At the r2SCAN+rVV10 level, CaMgSbCl (R-3m, #166) shows a mean atomic volume of 26.9 Å^3/atom. At the r2SCAN level, LiSc7Al(NH)(NH2)3F20 (P1, #1) shows a bulk modulus of 37 GPa. According to HSE06, Hf7AsO16 (P1) has a calculated bandgap of 3.84 eV. At the r2SCAN level, an interstitial He atom (He_{i}) in Zr-Pt-Ga compound Zr6Pt7Ga16 (Fm-3m, #225) (remark: in a cell of 29 atoms) shows a binding energy Eb of one inserted He atom of -1.72 eV and a volume occupied by a single inserted He atom of 5.9 Å3. According to r2SCAN, scandium tantalum germanide (ScTaGe) (I4/mmm, #139) has an average vacancy-set energy of 2.36 eV. According to r2SCAN+rVV10, barium tin antimonide (BaSnSb2) (I4/mcm, #140) has a crystallographic density Dx of 6.20 g/cc, a formation energy with respect to competing phases of 7 meV per atom, a crystal binding energy relative to isolated atoms of 3.49 eV atom⁻¹ and a DOS at the Fermi level of 0.15 per eV per atom. According to r2SCAN, Na2WO4 (Fddd) has a magnetic moment of 0.00 μB per atom. According to r2SCAN, the (110) surface of La3In5O12 (Ia-3d) has a surface energy of 1.57 J/m². At the r2SCAN+rVV10, against HSE06's band edges level, substitutional Sb on the Te site (Sb_{Te}) in ordered SiTe1.25Se0.75 (P21/c, #14) shows an ionisation energy of the defect's deepest level with respect to the closer band edge of 1.02 eV, a donor level below the CBM of 1.77 eV, an EA − EV of 1.17 eV, a classical capture barrier of 1.37 eV and an acceptor-related emission peak energy of 0.99 eV. At the r2SCAN level, Cu2SiO3 (C2/c, #15) shows a crystallographic density Dx of 4.37 g/cc, a formation energy with respect to competing phases of 84 meV per atom and a crystal binding energy relative to isolated atoms of 5.16 eV atom⁻¹. According to r2SCAN, the (01-11) surface of manganese copper phosphide (MnCu2P2) (P-3m1, #164) has a vacuum work function of 4.80 eV. At the optB86b-vdW level, dysprosium lutetium copper oxide (DyLuCu2O4) (R-3m, #166) shows a crystallographic density Dx of 7.31 g/cc and a formation energy with respect to competing phases of 24 meV per atom. At the r2SCAN level, hafnium niobium carbide (HfNbC2) (R-3m, #166) shows a magnetic moment of 0.00 μB per atom. According to r2SCAN, the (02-21) surface of titanium nitride (Ti6N7) (R-3, #148) has a surface energy of 1.52 J/m². At the r2SCAN level, a neutral vacancy on the O sublattice (V_{O}) in CdTi4(AsO4)6 (P-1, #2) shows a vacancy-induced change in total magnetic moment of 0.00 Bohr magnetons. According to LAK, Be2GaSi2N5 (Cc, #9) has an enthalpy of formation of -1.13 eV atom⁻¹. According to the study of a defect (r2SCAN, against HSE06's band edges), As on Ga's site in CaGaSiN3 (Cc) has a formation energy of the defect with the Fermi level at mid-gap, under growth conditions that favour it of 4.01 eV. At the PBEsol level, yttrium zirconium nitride (Y17Zr20N40) (R-3m, #166) shows an enthalpy of formation of -1.82 eV atom⁻¹. According to r2SCAN, the Fe-Pt-Ga compound Fe4Pt3Ga (I4/mmm, #139) has a G-modulus of 83 GPa and a tensile modulus of 220 GPa. According to HSE06, Cs2RbLi2Te2 (P4/nmm) has a calculated bandgap of 0.00 eV. At the r2SCAN level, Tl2SnB6O12 (R-3) shows an enthalpy of formation of -2.26 eV atom⁻¹. At the r2SCAN level, lutetium niobium carbide (Lu6Nb3C8) (P1, #1) shows an enthalpy of formation of -0.61 eV atom⁻¹. According to r2SCAN, the (111) surface of barium strontium silicide (Ba2SrSi4) (P42/mnm, #136) has an ionization energy of 1.96 eV. According to band alignment in G0W0 (on r2SCAN's bands), the (101) surface of chalcopyrite lithium aluminum ditelluride (atoms: as cut, against: water) (remark: from the mean of two faces 1.6 eV apart) has a quasiparticle ionisation energy (IE) from G_0W_0 of 5.98 eV, an electron affinity from one-shot GW of 2.24 eV, a conduction-band margin for H₂ generation at pH 7 from one-shot GW of 1.79 eV, a hole driving force for water oxidation (G0W0, pH 7) of 0.72 eV and a G0W0 limiting driving force for water splitting at pH 7 of 0.72 eV. According to a search for surface states (r2SCAN), zinc beryllium aluminum oxide (Zn3BeAl8O16) (P-4m2, #115) (remark: may differ on a face or cut of like energy) has a calculated energy range of the band gap covered by surface states of 0.83 eV, a calculated extent of occupied surface states into the band gap of 0.47 eV and a calculated band gap narrowing due to unoccupied surface states of 0.35 eV. According to revTPSS, V8Si8As7Te (P4mm, #99) has a magnetic moment of 0.00 μB per atom. At the DD-RSH-CAM with spin-orbit coupling level, PbBi6O8(SO4)3 (P-1, #2) shows a calculated bandgap of 2.55 eV. At the HSE06 level, calcium hafnium nitride (CaHfN2) (Fd-3m, #227) shows a calculated bandgap of 1.25 eV. At the r2SCAN+rVV10 level, Cs12Ag5BiCuV5Te24 (P1, #1) shows a crystallographic density Dx of 5.10 g/cc, a formation energy with respect to competing phases of 40 meV per atom and a crystal binding energy relative to isolated atoms of 3.15 eV atom⁻¹. At the HSE06 level, wadeite-type Rb2TiSi3O9 shows a calculated minimum vertical gap between the valence and conduction bands of 5.12 eV, a crystallographic density Dx of 3.57 g/cc and a formation energy with respect to competing phases of -27 meV per atom. According to r2SCAN, rubidium technetium oxide (Rb2TcO4) (I4/mmm, #139) has an enthalpy of formation of -1.72 eV atom⁻¹. At the r2SCAN+rVV10 level, Al2SnSe4 (Cccm) shows an area-weighted mean surface energy from the Wulff construction of 0.31 J/m², a Wulff area fraction of the main facet family of 27 %, a flatness of the crystal's equilibrium form of 1.05, an elongation ratio of the Wulff shape of 2.22, a degree of sphericity of the equilibrium crystal habit of 0.85 and a formation energy of a 5 nm nanoparticle of -0.761 eV atom⁻¹.